DFT-LDA predicts that ordered Si0.625Ge0.375 (Cm, no. 8) (remark: doubtful: it includes the strain energy of another functional's geometry) has an enthalpy of mixing ΔH_mix with respect to pure P63/mmc silicon and P63/mmc germanium of 16.02 meV per atom.